Computed values

Crystal  Space group  Functional  Density of states within about 0.2 eV of the Fermi energy [states/eV per atom]
Zn4NiAuGa2  P4/mmm  r²SCAN  0.336